DFT results

Q: What does vdW-DF2 give for a neutral Rh vacancy in SrRh4P3 in P4/mmm (32-atom cell, from the pure elements) (remark: doubtful: it includes the strain energy of another functional's geometry)?
A: The E_f is 0.73 eV.

Q: What does DFT (PBEsol) give for ZnCd2S2Te in Cm, #8 (remark: without LO-TO splitting)?
A: The highest Γ-point phonon frequency is 303 1/cm.

Task: estimate the rev-vdW-DF2 result for a (010)-oriented surface of HgCdSe2 in Cm, #8 (6.5 Å slab).
Answer: conduction band minimum below the vacuum level 4.40 eV

Task: estimate the OFR2 result for a substitutional silver impurity at the titanium site in MoTi2Sb in P4/mmm, #123 (site fraction 1/16).
Answer: D(E) averaged from about 0.4 eV below to about 0.4 eV above EF 0.687 states/eV per atom

Task: estimate the DFT (PBEsol) result for Ni4Rh in I4/mmm, #139.
Answer: length of lattice vector a 2.531 Å, unit-cell parameter c 17.39 Å, theoretical density 10.07 g/cm3, average nearest-neighbour interatomic distance 2.464 Å and shortest interatomic distance 2.440 Å

Task: estimate the DFT (r2SCAN) result for GaZn7La2 in P-4m2, #115.
Answer: length of lattice vector a 4.344 Å and unit-cell parameter c 10.27 Å

Task: estimate the optB88-vdW result for Al2W2Mo3Ta in I4mm, #107.
Answer: V/N 16.0 Å^3/atom

Q: What does DFT (PBEsol) give for tetragonal MoCoSr2O6 (remark: doubtful: two programs disagree under PBEsol)?
A: The electron spin polarization in an energy window around EF is -69.67 %.

Q: What does DFT (r2SCAN) give for a (110)-oriented surface of AlAu3Mn2 in P4mm, #99 (9.5 Å slab)?
A: The vacuum work function is 4.55 eV.

Q: What does DFT (r2SCAN) give for CrNb2B2 in P4/mbm, #127?
A: The E_f is -0.66 eV per atom.

Q: What does MEAM (force field) give for Ni5CoCr2 in I4/mmm, #139?
A: The S-wave velocity of the polycrystalline material is 3.037 km s⁻¹ and the Debye temperature (elastic) is 453.9 K.

Q: What does SevenNet-l3i5 (machine-learned potential) give for the (010) surface of Fe5Ir in Cmmm (4.3 Å film)?
A: The surface energy per unit area is 3.23 J/m^2.